{"compound": "Si vacancy with added 3 H near the interface of nitrided SiO2 on 4H-SiC(11-20)", "system": "site 2.2 Å into 4H-SiC from slab interface 1", "method": "TASK", "remark": "one site in one model; a metastable level in HSE06; the defect moves or rebonds away from this site; includes a wider rearrangement of the stack; its depth differs with its charge; the same calculation in HSE06 missed its lab check", "+3/+2 CTL referenced to the 4H-SiC VBM [eV]": 0.16}